Simulation summary

With ωB97M-V//r2SCAN+rVV10, we obtain for (dimethylamino)trimethylsilane adsorbed on amorphous SiO2 slab bearing 4.1 surface Si-CH3 groups per nm² (1.45 nm² supercell) (remark: not checked against measurements; one patch of a glass that a learned potential made; the slab may have a lower form) a molecular adsorption energy (negative if bound) of -0.68 eV.
Calculations on bis(ethylbenzene)molybdenum adsorbed on bare W(110) (1.13 nm² cell) with rev-vdW-DF2//r2SCAN+rVV10 (remark: this method missed its lab check on desorption; a lower, reacted state exists; a structure isn't fully relaxed; crowded by its periodic images; the adsorbed molecule has a nearly broken bond) yield a molecular adsorption energy (negative if bound) of -4.07 eV.